{"compound": "C at the Σ9 symmetric tilt boundary with GB plane (221) and tilt axis [11̄0] in bcc Mo", "system": "solute on the most highly compressed Mo site, 0.89 nm² of boundary per solute atom", "method": "DFT (r2SCAN)", "remark": "this method missed its lab check", "solute binding energy relative to an interstitial site in bulk Mo, negative if bound [eV]": -1.38}